First-principles data

At the GGA-PBEsol level, tetragonal ZnAu2LaSb in P4/nmm, tetragonal (remark: doubtful) shows an electronic density of states near the Fermi level (within about 0.2 eV) of 0.358 states/eV per atom. According to HSE, trigonal Hf2CN4 in P-3m1, trigonal has an average electron effective mass of 0.89 m_e. According to PET-OMAD-S+D3(BJ) (machine-learned potential), monoclinic Ga2Sr3As4 in C2/c, monoclinic (+1.6% biaxial strain in the (100) plane) has a mean atomic volume of 25.7 Å3/atom. According to r²SCAN, tetragonal TiHfCa2O6 in I4/m, tetragonal (at 1.5 GPa) (remark: doubtful) has an average electron effective mass of 1.06 m_e.